Formula & Symmetry & Method & Result & expt. \\
\hline
NF3 & P213 & HSE06+D3 & calculated direct band gap 9.46 eV; volumetric mass density 1.75 g/cm3; formation energy ΔEcp relative to the most competing phases -475 meV/atom & - \\
ZrBr2 & P63/mmc & HSE & calculated direct band gap 1.86 eV & - \\
cubic gadolinium tungstate (Gd2W3O12) & #198 & HSE & calculated direct band gap 6.32 eV & - \\
trigonal RbCoTe2 (rubidium cobalt telluride) & #164 & r²SCAN & calculated direct band gap 1.09 eV & - \\
monoclinic CdMn5Al4As4Se6 & #6 & HSE & calculated direct band gap 2.44 eV & - \\
rhombohedral ZnGa2GeO6 & #146 & HSE & calculated direct band gap 4.19 eV & - \\
monoclinic Ca3Al2N4 (calcium aluminum nitride) & #15 & HSE & calculated direct band gap 3.76 eV; volumetric mass density 3.21 g/cm3; formation energy ΔEcp relative to the most competing phases 5 meV/atom & Ca3Al2N4 (monoclinic, second polymorph): density = 3.166 g/cm³ (single crystal, calculated from X-ray cell) \\
rhombohedral CsPt2S3 (cesium platinum sulfide) & #166 & optB86b-vdW & calculated direct band gap 1.23 eV & - \\